decomposition of *AlH(CH3)2 to *AlH(CH3) and *CH3 over Al-terminated θ-CuAl2(001) already covered by 6.8 I adatoms per nm², periodic surface cell of 1.46 square nanometres by r²SCAN+rVV10//rev-vdW-DF2 (remark: the same calculation in rev-vdW-DF2 missed its lab check on clean surfaces' barriers; the surface itself rearranges) -> reverse E_a relative to isolated adsorbed products 1.13 eV, saddle-point energy with respect to the gaseous reactant -0.19 eV
dissociation of adsorbed SiCl2 into adsorbed SiCl and Cl on Co/Si-terminated CoSi(100) with 10.2 preadsorbed O atoms per nm², periodic surface cell of 1.17 square nanometres by optB88-vdW//rev-vdW-DF2 (remark: not checked against measurements; the surface itself rearranges; the layer rearranges into a lower form than its reference; an adsorbed state may be short-lived; may include a further rebuilding of the surface) -> reaction energy E_rxn, non-interacting separate adsorbates -0.14 eV
hydroxylated m-ZrO2(-111) at a bridging OH coverage of 4.5 nm⁻², Hf atom (bonded to 4 I, and to 2 O of the surface) of intact adsorbed HfI4, areal coverage of 0.75 per square nanometer by PBEsol ΔSCF on r²SCAN+rVV10 geometries (remark: its lab check passed, but had no case like this; its calibration, in a metal, may not carry over; a bond of the surface opens; less sure for a transition metal in a compound) -> Hf 4f7/2 binding energy (referenced to the vacuum level of the adsorbate-free surface, calibrated to one measured line) 20.97 eV
a bilayer of WSiGeN4 (N-Ge-N-W-N-Si-N from the bottom) on WSiGeN4 (N-Si-N-W-N-Ge-N from the bottom) in AbBcBbA BaAcAaB stacking, sites lettered from the bottom, anions in capitals by optB86b-vdW (remark: not checked against measurements) -> vdW gap d_vdW (atomic plane to atomic plane) 2.814 Å, rigid-layer shear mode frequency 18.0 cm^-1, wavenumber of the rigid-layer breathing mode 27.0 cm^-1
otherwise clean (10-10)-oriented InN surface, reaction In(CH3)3(g) + NH2* → NH(In(CH3)2)* + CH4(g) (exchange with a surface group; the two bonds swap partners) at a surface In atom, with an H-terminated N neighbour, 1.61 nm² supercell by r²SCAN+rVV10 (remark: not checked against measurements; other bonds change too; the surface rearranged as it relaxed) -> reaction barrier referenced to the starting point of the path 1.67 eV, transition state energy with respect to the isolated reactants -0.70 eV, reverse reaction barrier relative to the adsorbed product state 1.43 eV
Ge(111) surface with each topmost Ge atom bonded to one H atom, etch step (*Ge)Ge(OH)3 + HF(g) → *GeH + GeF(OH)3(g) (HF breaking the last Ge-Ge back bond), lateral cell size: 1.25 nm² by HSE06-D3(BJ)//r²SCAN+rVV10 with a ωB97M-V cluster correction (remark: r2SCAN+rVV10 missed its lab check on barriers) -> ΔE‡ relative to the adsorbed reactants 2.20 eV, barrier height relative to the separated reactants 1.66 eV, activation energy of the reverse reaction starting from the adsorbed products 1.80 eV
p(2×2)-O/Ir(111) (0.25 ML, fcc hollow), Si atom (in Br2Si; bonded to 2 Br, and to O and Ir of the surface) of reacted SiBr4 (split into Br2Si (on Ir and O) and 2 × Br (on Ir)), areal coverage of 0.98 per square nanometer by r²SCAN ΔSCF on r²SCAN+rVV10 geometries (remark: its lab check passed, but had no case like this; other products may be lower) -> Si 2p3/2 binding energy (referenced to the Fermi level, calibrated to one measured line) 100.57 eV
2-atom Re cluster on the bare (001) surface of tetragonal, β-Mo2N-type W2N, minimum-energy geometry found, adsorbate–surface reaction allowed by RPBE (remark: the same calculation in r2SCAN+rVV10 missed its lab check; it reacts with the surface, and a lower structure may well be missing; the surface is metastable, as it has a lower form) -> energy released per atom when isolated adatoms aggregate into the cluster (positive if exothermic) 0.09 eV, energy per metal atom referenced to the bulk phase of the metal 0.52 eV, binding energy per atom relative to free atoms (positive = bound) 6.53 eV
single Cu adatom on the Al(111) surface whose outermost layer is one-quarter Mn by GGA-PBEsol (remark: the adatom is metastable, as it's lower once it enters or rearranges the surface; the adatom is partly embedded, or the surface buckles under it; the added element's arrangement is assumed) -> adatom–Mn bond length (shortest) at the most stable site 2.38 Å, z_ad − z_top(clean) at the lowest-energy site 0.53 Å, Bader charge at the preferred adsorption site -1.54 e, magnitude of the adatom's Hirshfeld magnetic moment (spin only) at the lowest-energy site 0.02 μB
a-InZnO (In:Zn = 1:3), Zn atom (bonded to 4 O; 3.97 Å from the defect) at interstitial H (charge +1; as a hydroxyl; nearest metals Zn at 2.4 Å, Zn at 2.5 Å, Zn at 2.7 Å, In at 2.8 Å and Zn at 3.0 Å) by r²SCAN (remark: not checked against measurements; a learned potential made the glass; without the cell's charged background, about 0.2 eV higher per unit of positive charge; with the core hole its sign may differ) -> ΔE_B(Zn 1s, initial state) with respect to the pristine-film Zn average -0.17 eV, change in the atom's initial-state Zn 1s binding energy on introducing the defect 0.01 eV
amorphous In-Ga-Zn-O (In:Ga:Zn = 3:2:1), O atom (bonded to 2 In, 1 Ga and 1 Zn; 3.24 Å from the defect) at an O vacancy (charge 0; the missing O was bonded to 1 In and 2 Ga; nearest metals Ga at 1.5 Å, Ga at 1.7 Å, In at 2.7 Å, Ga at 3.3 Å and Zn at 3.6 Å) by r²SCAN (remark: such values missed their lab check; a learned potential made the glass; the sign means little, as η is near 1) -> ¹⁷O quadrupole coupling constant (C_Q) 2.68 MHz, η_Q 0.98
6-cation-layer (0001) free-standing slab of La2O3 in the hexagonal P-3m1 phase, 1 Al on La sites per 53 Å² surface cell, in the second cation layer, 2×2 supercell, bare, hkl referred to 3.9 × 3.9 × 6.1 Å by one-shot HSE06 on r²SCAN+rVV10 orbitals and geometries (remark: not checked against measurements) -> solution energy (taking up corundum and giving off hexagonal La2O3) 1.082 eV per Al
bare tetragonal SrTiO3(001), SrO-ended, ordered monolayer of the carboxylic acid C5H10O2 (R-COOH → RCOO* + H*, R = butyl, H* on a surface anion), packing density 4.95 molecules/nm², 3 per supercell by rev-vdW-DF2 (remark: this kind of calculation missed its lab check; such changes were mostly too negative) -> work function shift relative to the uncoated surface, from the vacuum potential step in the absence of band bending 1.75 eV
rutile-type TiO2 with 1 substitutional Gd on the Ti sublattice and 1 interstitial H per 16-formula-unit cell, lowest-energy configuration found, relaxed to zero stress, space group P1, ideal rutile axes with a ≤ b, single domain at 0 K and constant strain by LDA (remark: the same calculation in r2SCAN+rVV10 missed its lab check; the rutile cell can't hold a distortion that may lower it; the cell is polar, so this may be a frozen ferroelectric's response; undoped rutile TiO2 comes out much too soft) -> lowest principal static dielectric constant 107, second-largest eigenvalue of the total (electronic + ionic) dielectric tensor 139, ε_static (largest eigenvalue) 220
bare Co(0001), Co atom (bonded to 2 C, and to 4 Co of the surface) of intact adsorbed CoCp2, coverage 1.19 per nm² by RPBE ΔSCF on r²SCAN+rVV10 geometries (remark: its lab check passed, but had no case like this; partly dissociated, with a bond stretched by over 18%; its calibration, in a metal, may not carry over; at best metastable, as a reacted form is lower; about the mean of a spin-split line; less sure for a transition metal in a compound) -> Co 2p3/2 binding energy (referenced to the Fermi level, calibrated to one measured line) 777.66 eV
dissociation of adsorbed SiCl2I2 into adsorbed SiClI2 and Cl on the Co/Si-terminated CoSi2(110) surface by optB88-vdW//rev-vdW-DF2 (remark: not checked against measurements) -> reaction energy E_rxn, non-interacting separate adsorbates -1.04 eV
pseudomorphic Pd on bare cubic TaN(100) by rev-vdW-DF2 (remark: the same calculation in r2SCAN+rVV10 missed its lab check on wetting; depends on the slab's thickness, as the crystal is unstable; a layer relaxed to another structure in this method; includes a change of the substrate itself; a soft, vacancy-free slab, unlike the real crystal) -> per-atom energy of added monolayer 2 with the unstrained bulk metal as zero -0.08 eV
cubic Y2O3, germanium on the yttrium site (Ge_Y), at the Y site with 6 O neighbors (average distance 2.28 Å), spin moment 1 μB in the 0 charge state and 0 μB in the -1 charge state by DD-r²SCAN + one-dimensional multiphonon theory with HSE06 coupling (remark: one charge is never the lowest (negative U); one vibration describes it poorly; such values missed their lab check badly, and real capture can be far faster) -> electron trapping cross-section at 300 K, direct multiphonon mechanism, trap charge 0 before capture 2.4e-19 cm²
Al1 As4 In3 (P-43m), iridium on the indium site (Ir_In), ordered alloy by r²SCAN+rVV10 with HSE06 band edges -> ZPL for capture of a valence-band hole (initial charge state 0) 0.54 eV, lattice relaxation energy for hole capture by the 0 charge state 0.17 eV, mean phonon energy ħω for hole capture at q = 0 21 meV, lower bound on the Huang–Rhys factor S for hole capture in charge state 0 7.9, classical barrier for nonradiative hole capture in charge state 0 0.21 eV, full width at half maximum of the emission band at 300 K for hole capture at charge 0 0.23 eV
pristine copper (100) substrate, O atom (bonded to C; one of 4 alike) of intact adsorbed Mo(CO)6, areal coverage of 0.99 per square nanometer by r²SCAN+rVV10 (remark: at best metastable, as a reacted form is lower) -> O–C bond length 1.15 Å, vertical position with respect to the top non-H surface atom prior to adsorption 2.9 Å
Al3 Ru2 (I4/mmm), unsupported (110) film with a thickness of 1.31 nm, made, 6-layer slab at 300 K, current in the [1-1-1] direction by PBEsol on rescaled r²SCAN geometries (remark: not checked against measurements) -> Sharvin conductance per unit width 7.01 G₀/nm, ballistic conductance per unit cross-sectional area 0.417 ×10¹⁵ S/m², ballistic conductance per unit area relative to bulk 1.26, conductivity normalised by its bulk value at the same constant τ 0.894
Si(100)-(2×1):F with one F per dimer Si atom, one impact of a neutral 25 eV Xe atom, normal incidence, b = 1.31 Å and 0.63 Å to Si atoms at 2.5 Å and 3.9 Å below the top respectively, T_s = 0 K, depth counted from the highest atom of the host, positive below by r²SCAN molecular dynamics (remark: one trajectory, not a mean) -> slab kinetic energy at 67.5 fs 1.69 eV, slab kinetic energy at 79.6 fs 1.42 eV, slab kinetic energy at 96.1 fs 2.62 eV, slab kinetic energy at 135.1 fs 5.19 eV, slab kinetic energy at 297.1 fs 5.66 eV, slab kinetic energy at 507.1 fs 4.69 eV
[Ce(H2O)8]³⁺(aq) + C4H4O5²⁻(aq) ⇌ [Ce(C4H4O5)(H2O)6]⁺(aq) + 2 H2O, ligand, in any protonation state: L-malate by r²SCAN-D4/SMD//B3LYP-D4 with 12 explicit outer waters (remark: the same calculation in ωB97M-V/SMD missed its lab check; the method's mean absolute error on like measurements is 2.9 log units; Ce's f orbital was held fixed, which can move it by several kJ/mol) -> log10 of the stability constant at 25 °C 10.9
hexagonal La2O3, aluminum-vacancy pair (Al_La–V_O), charge +1, spin 1/2, on the O site with 6 La at a mean 2.73 Å, about Cs symmetry, nucleus: La with 6 O at 2.34 to 2.70 Å, with the most spin by DD-PBE0 on HSE06 geometries (remark: the isotropic part lacks core polarization) -> isotropic part of the ¹³⁹La hyperfine tensor 232 MHz, b(¹³⁹La) (A∥ = a_iso + 2b) 30.3 MHz